Simulation summary

MoTe in P2$_1$3 by r²SCANh -> calculated least direct gap 1.32 eV, calculated band gap with spin-orbit coupling 0.79 eV, density 9.32 g/cm³, energy above competing phases 609 meV/atom
CsS$_6$Se$_{12}$Sn$_9$ in P-3m1 by r²SCAN+rVV10 -> volume 32.9 Å³/atom
AsLi$_{12}$Mo$_5$O$_{24}$ in P1 by DFT-r2SCAN -> calculated band gap 0.56 eV
D019 Fe$_3$Sn (11-20) by DFT-r2SCAN -> surface energy 1.44 J/m2
AuCoO$_2$ in P6$_3$/mmc by DFT-r2SCAN -> bulk modulus 214 GPa
Ag8PbMg25In6Te40 in P-4 by r²SCAN+rVV10 -> volume 33.5 Å³/atom
Ca$_7$O$_{10}$Sc$_2$ (1 3 0) in Cmcm by DFT-r2SCAN -> ionization energy 3.93 eV
Bi$_2$O$_{15}$Zr$_6$ in Pc by DFT-r2SCAN -> share of the equilibrium shape on its main form of face 63 %, elongation of the equilibrium shape 1.04
I$_4$MgSn in P2/m by DD-r²SCANH with spin-orbit coupling -> calculated band gap 3.30 eV
MoScW$_2$ (0 0 1) in P4/nmm by DFT-r2SCAN -> surface energy 0.81 J/m2
CsTiTaO5 in Pnma by DFT-HSE06 -> volume 15.7 Å³/atom
BBe$_{12}$C$_7$ (4-3-11) in R-3 by DFT-r2SCAN -> ionization energy 3.45 eV
Mo$_5$N$_6$ (11-23) in P6$_3$/mcm by DFT-r2SCAN -> surface energy 1.96 J/m2
C$_2$TiV in P6$_3$/mmc by DFT-r2SCAN -> calculated band gap 0.00 eV
Al$_5$Cu$_2$Ni$_2$Pt in R-3m by DFT-r2SCAN -> density 7.47 g/cm³, energy above competing phases 73 meV/atom, cohesive energy 4.64 eV/atom, states at Fermi level 0.28 per eV per atom
W4(N2H)(N3)23 in P1 by HSE06+D3 -> volume 15.2 Å³/atom
Hf3TiSi4O16 in P-4m2 by DFT-HSE06 -> calculated band gap 4.17 eV
Bi$_2$O$_2$Te (0 0 1) in I4/mmm by r²SCAN+D4 -> surface energy 0.59 J/m2
Mn9Pd10Ge8 in Cm, (001) surface by RPBE -> adsorption energy of O by RPBE 0.48 eV
Pt$_2$Ta$_5$ (0 0 1) in I4/mmm by DFT-r2SCAN -> surface energy 2.02 J/m2
CuLa$_3$S$_7$Sn in P6$_3$ by DFT-HSE06 -> calculated band gap 2.87 eV
C$_4$HfTi$_2$W in P6$_3$/mmc, Cu at infinite dilution by DFT-r2SCAN -> heat of solution of Cu 3.36 eV, heat of solution of Cu at saturation 3.36 eV, change of volume by one atom of Cu 9.6 Å³, excess of the heat at saturation over that from the element 0.00 eV
Hg$_6$Pd$_2$S$_6$Ta$_3$ (0001) in P321 by DFT-r2SCAN -> work function 4.46 eV
AgCd$_{10}$GdO$_8$S$_4$ in P1 by DFT-r2SCAN -> density 6.74 g/cm³, energy above competing phases 162 meV/atom, cohesive energy 3.34 eV/atom
BaGa$_5$Y$_4$ in Cmcm by r²SCAN+rVV10 -> bulk modulus 45 GPa
Ca$_2$N$_2$Th in R-3m by r²SCAN+rVV10 -> volume 21.0 Å³/atom
KNaTiGeO5 in Cmme by DFT-r2SCAN -> density 3.48 g/cm³, energy above competing phases 52 meV/atom, cohesive energy 5.12 eV/atom
AsLiO$_6$Te in P321 by DFT-HSE06 -> calculated band gap 3.65 eV
Na2ZnNiO4 in C2/c by DFT-HSE06 -> calculated band gap 2.44 eV
KNbTe$_2$ in R3m by DFT-HSE06 -> calculated band gap 1.03 eV
Li3VSe4 in I-42m by DFT-HSE06 -> calculated band gap 2.11 eV
ordered Rb$_{0.5}$Li$_{0.5}$Sn in C2/c by r²SCAN+rVV10 -> volume 33.4 Å³/atom